compound & symmetry & case & theory & wavenumber below which vibrational modes carry 50% of the heat current [cm^-1] & wavenumber below which vibrational modes carry 90% of the heat current [cm^-1] \\
\hline
PbFCl-type LaSF & - & at 600 K & DFT (r2SCAN) & 67 & 181 \\
ordered Mg0.5Cd0.5Te & Amm2 & at 300 K & r2SCAN+rVV10 & 23 & 55 \\
CoMn2TiO6 & R3 & at 600 K & r2SCAN+U & 79 & 205 \\
green phase BaDy2CuO5 & - & at 600 K & DFT (r2SCAN) & 50 & 152 \\
Pd2P2O7 & C2/c & at 600 K & DFT (r2SCAN) & 49 & 165 \\
CuScS2 & Pnma & at 300 K & DFT (r2SCAN) & 44 & 150 \\
Ba2AgTeO6 & I4/m & at 300 K & DFT (r2SCAN) & 51 & 165 \\
A-site-ordered spinel CuInCr4S8 & - & at 300 K & DFT (r2SCAN) & 42 & 146 \\
NiGeO3 & R-3 & at 600 K & r2SCAN+U & 91 & 228 \\
CdAu2F8 & P4/mcc & at 300 K & DFT (r2SCAN) & 31 & 116 \\
infinite-layer CaCuO2 & - & at 600 K & DFT (r2SCAN) & 140 & 315 \\
Sr3SeS2 & P-3m1 & at 600 K & r2SCAN+rVV10 & 67 & 122 \\
CrSBr & Pmmn & at 600 K & r2SCAN+rVV10 & 85 & 205 \\
Nb2NiSe2S4 & C2/m & at 300 K & r2SCAN+rVV10 & 54 & 135 \\
BaCuTe2O7 & Ama2 & at 600 K & DFT (r2SCAN) & 54 & 254 \\
alpha′-AlH3 & - & at 300 K & DFT (r2SCAN) & 129 & 243 \\
BiRhSe & P213 & at 600 K & DFT (r2SCAN) & 49 & 93 \\
L12 Pt3Ag & Pm-3m & at 300 K & DFT (r2SCAN) & 61 & 120 \\
Na2Ho2B2TeO10 & P21/c & at 600 K & DFT (r2SCAN) & 56 & 297 \\
MnV2Se4 & C2/m & at 300 K & DFT (r2SCAN) & 63 & 128 \\
CrCl3 & C2/m & at 600 K & r2SCAN+U+rVV10 & 64 & 157 \\
Mg2Sn3O8 & P63mc & at 600 K & DFT (r2SCAN) & 66 & 160 \\
Y2VO4(PO4) & I-4m2 & at 300 K & DFT (r2SCAN) & 80 & 186 \\
K2PdH4 & I4/mmm & at 300 K & DFT (r2SCAN) & 52 & 105 \\
monoclinic SmPO4 & - & at 300 K & DFT (r2SCAN) & 62 & 210 \\
c-BN & - & at 600 K & DFT (r2SCAN) & 530 & 787 \\
NiInCr4S8 & F-43m & at 600 K & DFT (r2SCAN) & 53 & 157 \\
Sr2ZnBiAs & Cmc21 & at 300 K & r2SCAN+rVV10 & 34 & 98 \\
painite (CaAl9ZrO15(BO3)) & - & at 300 K & DFT (r2SCAN) & 105 & 336 \\
Sm2MoO6 & C2/c & at 300 K & DFT (r2SCAN) & 52 & 166 \\
Ba6Mg7H26 & Immm & at 300 K & DFT (r2SCAN) & 49 & 264 \\
AgIn2PSe2 & I-4m2 & at 300 K & r2SCAN+rVV10 & 49 & 124 \\